{"compound": "orthorhombic indium gallium aluminum nitride In₂Ga₂AlN₅", "space_group": "C222₁", "system": "under uniaxial strain of +1% in the [010] direction", "method": "HSE06@PBE", "calculated band gap [eV]": 1.61}
{"compound": "Sr2ZrTiO6", "space_group": "I4/m", "system": "+1.5% biaxial strain in the (100) plane", "method": "DFT (PBEsol)", "volume [Å³ per atom]": 13.0}
{"compound": "monoclinic SnSiO₄", "space_group": "Pc", "system": "(001) in-plane biaxial strain of +4.5%, no out-of-plane cell relaxation", "method": "DFT (PBEsol)", "mean electron mass [electron masses]": 0.62}
{"compound": "cubic sodium potassium indium fluoride Na₂KInF₆", "space_group": "Fm3̄m", "method": "r2SCAN meta-GGA", "remark": "doubtful", "hole mass (harmonic mean over directions) [m_e]": 2.001}
{"compound": "hexagonal rhenium nitride Re₃N", "space_group": "P6̄m2", "system": "(112̄0) in-plane biaxial strain of +3%, no out-of-plane cell relaxation", "method": "r2SCAN meta-GGA", "calculated band gap [eV]": 0.00}
{"compound": "MnMoO3F2", "space_group": "Cmcm", "method": "PBE+U", "volume [Å³ per atom]": 13.8}
{"compound": "rhombohedral Ca₄Au₂PbBi intermetallic", "space_group": "R3̄m", "method": "PET-OMAD-S (machine-learned potential)", "volume [Å³ per atom]": 26.1}
{"compound": "CuInF2Cl2", "space_group": "P4mm", "method": "PBE+D3(BJ)", "lattice constant a [Å]": 3.626, "lattice constant c [Å]": 7.711, "density [g/cm³]": 4.704, "mean distance to the nearest neighbour [Å]": 2.277}
{"compound": "A-type Y2O3", "space_group": "P-3m1", "system": "+1% biaxial strain in the (0001) plane", "method": "DFT (PBEsol)", "mean electron mass [electron masses]": 0.80}
{"compound": "cubic potassium cadmium iodide KCdI₃", "space_group": "Pm3̄m", "system": "at a pressure of 8 GPa", "method": "WC", "density of states within about 0.2 eV of the Fermi level [states/eV per atom]": 0.172}
{"compound": "Ca2AsCl", "space_group": "P3m1", "system": "+1.5% biaxial strain in the (0001) plane", "method": "PBE+D3", "energy relative to the unstrained cell [meV/atom]": 2.841, "mean in-plane stress, positive in tension [GPa]": 0.995}
{"compound": "1T-PtSe2", "space_group": "P-3m1", "system": "+2.4% biaxial strain in the (0001) plane, other dimensions held", "method": "DFT-LDA", "density of states within about 0.2 eV of the Fermi level [states/eV per atom]": 0.263}